Computed values

Calculations on the reaction CH3C(CH)C(CH2)CH3* → CH3C(C)C(CH2)CH3* + H* on Ru(10-15) with optB88-vdW//rev-vdW-DF2 (remark: not checked against measurements) yield a reaction energy with each species adsorbed separately of -0.77 eV.